DFT results

## bare amorphous InGaZnO4 substrate, surface Ga atom (bonded to 4 O, and to C of the adsorbate; 0.9 Å below the adsorbate-free surface's top heavy atom) beside intact adsorbed MgCp2, coverage = 0.86/nm2
HSE06 ΔSCF on r²SCAN+rVV10 geometries results
remark: its lab check passed, but had no case like this; one small patch, and a learned potential made the glass; partly dissociated, with a bond stretched by over 18%; its calibration, in a metal, may not carry over; at best metastable, as a reacted form is lower
Ga 2p3/2 XPS peak position on a binding-energy scale zeroed at the adsorbate-free surface's vacuum level and calibrated with one measured line: 1122.96 eV